Calculated properties

With HSE06+SOC, we obtain for negative charge carriers (e⁻) in AlTeO$_{3}$F [P2$_{1}$/c] a Seebeck coefficient at 600 K and a carrier concentration of 1e+18 cm⁻³ of -741 uV/K, a Seebeck coefficient at 600 K and a carrier concentration of 1e+19 cm⁻³ of -543 uV/K, a Seebeck coefficient at 600 K and a carrier concentration of 1e+20 cm⁻³ of -346 uV/K and a Seebeck coefficient at 600 K and a carrier concentration of 1e+21 cm⁻³ of -157 uV/K.

With r2SCAN+SOC, we obtain for free holes in ramsdellite TiO$_{2}$ a Seebeck coefficient at 600 K and a carrier concentration of 1e+18 cm⁻³ of 727 uV/K, a Seebeck coefficient at 600 K and a carrier concentration of 1e+19 cm⁻³ of 529 uV/K, a Seebeck coefficient at 600 K and a carrier concentration of 1e+20 cm⁻³ of 333 uV/K and a Seebeck coefficient at 600 K and a carrier concentration of 1e+21 cm⁻³ of 157 uV/K.

With r2SCAN+SOC, we obtain for holes in Sr2Zn2O2TeSe [P3m1] a Seebeck coefficient at 600 K and a carrier concentration of 1e+18 cm⁻³ of 486 uV/K, a Seebeck coefficient at 600 K and a carrier concentration of 1e+19 cm⁻³ of 288 uV/K and a Seebeck coefficient at 600 K and a carrier concentration of 1e+20 cm⁻³ of 100 uV/K.

Calculations on holes in Al5P3Se3 [Pmm2] with HSE06+SOC yield a Seebeck coefficient at 600 K and a carrier concentration of 1e+18 cm⁻³ of 619 uV/K, a Seebeck coefficient at 600 K and a carrier concentration of 1e+19 cm⁻³ of 421 uV/K, a Seebeck coefficient at 600 K and a carrier concentration of 1e+20 cm⁻³ of 225 uV/K and a Seebeck coefficient at 600 K and a carrier concentration of 1e+21 cm⁻³ of 54 uV/K.

Calculations on negative charge carriers (e⁻) in W$_{2}$CuBiO$_{8}$ [P$\bar{1}$] with HSE06+SOC yield a Seebeck coefficient at 600 K and a carrier concentration of 1e+18 cm⁻³ of -673 uV/K, a Seebeck coefficient at 600 K and a carrier concentration of 1e+19 cm⁻³ of -475 uV/K, a Seebeck coefficient at 600 K and a carrier concentration of 1e+20 cm⁻³ of -281 uV/K and a Seebeck coefficient at 600 K and a carrier concentration of 1e+21 cm⁻³ of -106 uV/K.

Calculations on negative charge carriers (e⁻) in AlBiO$_{3}$ [Pcca] with HSE06+SOC yield a Seebeck coefficient at 600 K and a carrier concentration of 1e+18 cm⁻³ of -473 uV/K, a Seebeck coefficient at 600 K and a carrier concentration of 1e+19 cm⁻³ of -278 uV/K and a Seebeck coefficient at 600 K and a carrier concentration of 1e+20 cm⁻³ of -111 uV/K.

With r2SCAN+SOC, we obtain for negative charge carriers (e⁻) in NbGaCa$_{2}$O$_{6}$ [C2/m] a Seebeck coefficient at 600 K and a carrier concentration of 1e+18 cm⁻³ of -732 uV/K, a Seebeck coefficient at 600 K and a carrier concentration of 1e+19 cm⁻³ of -534 uV/K, a Seebeck coefficient at 600 K and a carrier concentration of 1e+20 cm⁻³ of -340 uV/K and a Seebeck coefficient at 600 K and a carrier concentration of 1e+21 cm⁻³ of -170 uV/K.

Calculations on free holes in VMgBiO$_{5}$ [P2$_{1}$/c] with r2SCAN+SOC yield a Seebeck coefficient at 600 K and a carrier concentration of 1e+18 cm⁻³ of 801 uV/K, a Seebeck coefficient at 600 K and a carrier concentration of 1e+19 cm⁻³ of 603 uV/K, a Seebeck coefficient at 600 K and a carrier concentration of 1e+20 cm⁻³ of 404 uV/K and a Seebeck coefficient at 600 K and a carrier concentration of 1e+21 cm⁻³ of 203 uV/K.

Calculations on free holes in AlCsBr$_{4}$ [Pnma] with HSE06+SOC yield a Seebeck coefficient at 600 K and a carrier concentration of 1e+18 cm⁻³ of 740 uV/K, a Seebeck coefficient at 600 K and a carrier concentration of 1e+19 cm⁻³ of 541 uV/K, a Seebeck coefficient at 600 K and a carrier concentration of 1e+20 cm⁻³ of 344 uV/K and a Seebeck coefficient at 600 K and a carrier concentration of 1e+21 cm⁻³ of 154 uV/K.

Calculations on holes in RhB [P63/mmc] with r2SCAN+SOC (remark: The undoped crystal's own electrons and holes change the coefficient by 10 μV/K or more up to 10²¹ per cm³ at 300 K, up to 10²¹ at 600 K and up to 10²¹ at 900 K, and the second set's often at heavier doping and lower temperature too. Those values hang on the overlap, and on giving electrons and holes the same relaxation time. r2SCAN can close a real gap. HSE06 gives these bands no gap) yield a Seebeck coefficient at 600 K and a carrier concentration of 1e+18 cm⁻³ of 0 uV/K, a Seebeck coefficient at 600 K and a carrier concentration of 1e+19 cm⁻³ of 0 uV/K, a Seebeck coefficient at 600 K and a carrier concentration of 1e+20 cm⁻³ of 0 uV/K and a Seebeck coefficient at 600 K and a carrier concentration of 1e+21 cm⁻³ of 0 uV/K.

With r2SCAN+SOC, we obtain for negative charge carriers (e⁻) in Cr$_{2}$PbTl$_{2}$O$_{8}$ [R$\bar{3}$m] a Seebeck coefficient at 600 K and a carrier concentration of 1e+18 cm⁻³ of -666 uV/K, a Seebeck coefficient at 600 K and a carrier concentration of 1e+19 cm⁻³ of -468 uV/K, a Seebeck coefficient at 600 K and a carrier concentration of 1e+20 cm⁻³ of -270 uV/K and a Seebeck coefficient at 600 K and a carrier concentration of 1e+21 cm⁻³ of -98 uV/K.

Calculations on holes in PrCoAl4 [Pmma] with r2SCAN+SOC (remark: The undoped crystal's own electrons and holes change the coefficient by 10 μV/K or more up to 10²¹ per cm³ at 300 K, up to 10²¹ at 600 K and up to 10²¹ at 900 K, and the second set's often at heavier doping and lower temperature too. Those values, of which some even have their sign reversed, hang on the overlap, and on giving electrons and holes the same relaxation time. In the DFT code and without spin-orbit coupling, HSE06 gives these bands no gap) yield a Seebeck coefficient at 600 K and a carrier concentration of 1e+18 cm⁻³ of -10 uV/K, a Seebeck coefficient at 600 K and a carrier concentration of 1e+19 cm⁻³ of -10 uV/K, a Seebeck coefficient at 600 K and a carrier concentration of 1e+20 cm⁻³ of -8 uV/K and a Seebeck coefficient at 600 K and a carrier concentration of 1e+21 cm⁻³ of 12 uV/K.